First-principles data

According to PBEsol, Sc3YO6 [R3] (+0.8% uniaxial strain along [0001]) has an avg. transverse strain εT of -0.124 %.
At the PBE level, Ti5C2N3 [I4/mmm] (+3% uniaxial strain along [001]) shows an avg. transverse strain εT of -0.507 %.
At the PBE+D3(BJ) level, Mo2SeTe3 [P3m1] (+2% uniaxial strain along [11-20]) shows an avg. transverse strain εT of -0.387 %.
According to PBE, Zn2SnMgO4 [P-42m] (-1.6% uniaxial strain along [001]) has an avg. transverse strain εT of 0.646 %.
At the LDA level, Rh3MnB2C2 [P-6m2] (+2.4% uniaxial strain along [0001]) shows an avg. transverse strain εT of -0.993 %.
According to LDA, CuAu-ordered AlGaAs2 [P-4m2] (+1% uniaxial strain along [001]) has an avg. transverse strain εT of -0.320 %.
According to PBEsol, CuAu-I ordered GaInAs2 (+2% uniaxial strain along [110]) has an avg. transverse strain εT of -0.664 %.
According to PBE, chalcopyrite beryllium silicon nitride [I-42d] (+1.2% uniaxial strain along [001]) has an avg. transverse strain εT of -0.349 %.
At the PBE level, VTaN2 [P-6] (+0.75% uniaxial strain along [1-100]) shows an avg. transverse strain εT of -0.196 %.
At the PBE level, HfRbCsF6 [P3m1] (+3% uniaxial strain along [11-20]) shows an avg. transverse strain εT of -0.871 %.
According to PBE, Cu2NiCo [Pmm2] (+1% uniaxial strain along [100]) (remark: doubtful) has an avg. transverse strain εT of -0.308 %.
At the PBEsol level, Nb3VSe6 [P6322] (+0.75% uniaxial strain along [1-100]) shows an avg. transverse strain εT of -0.176 %.
At the r²SCAN level, SbFeO3 [R3m] (-0.75% uniaxial strain along [0001]) shows an avg. transverse strain εT of 0.091 %.
At the PBEsol level, D023 hafnium trialuminide [I4/mmm] (+1% uniaxial strain along [001]) shows an avg. transverse strain εT of -0.183 %.
According to PBEsol, NiPtCo6 [P-6m2] (+1% uniaxial strain along [11-20]) has an avg. transverse strain εT of -0.286 %.
According to PBE, Zr4HfC2N3 [R-3m] (+1.2% uniaxial strain along [0001]) has an avg. transverse strain εT of -0.267 %.
At the r²SCAN level, NbZrHf2O8 [P-4m2] (+1.5% uniaxial strain along [110]) shows an avg. transverse strain εT of -0.329 %.
According to PBE, BiAu5 [R32] (+0.8% uniaxial strain along [1-100]) has an avg. transverse strain εT of -0.421 %.
According to PBE, MgCdZnO3 [P3m1] (+3% uniaxial strain along [0001]) has an avg. transverse strain εT of -0.870 %.
At the PBEsol level, InGa5Sc2N8 [P-42m] (-2% uniaxial strain along [001]) shows an avg. transverse strain εT of 0.804 %.
At the PBEsol level, CoAg [P-6m2] (-1.2% uniaxial strain along [1-100]) shows an avg. transverse strain εT of 0.431 %.
At the PBE level, eta-Hf3N2 (+2% uniaxial strain along [0001]) shows an avg. transverse strain εT of -0.464 %.
At the PBEsol level, KLaSn2O6 [P4/mmm] (-2% uniaxial strain along [001]) shows an avg. transverse strain εT of 0.503 %.
At the PBEsol level, strontium subnitride [R-3m] (+0.8% uniaxial strain along [0001]) shows an avg. transverse strain εT of -0.035 %.